[HSE] AlNbO4 (P-4m2), on the lattice of ScNbO4: calculated band gap = 3.1 eV
[r2SCAN0] LuAlZr2O7 (Imma): calculated band gap = 3.6 eV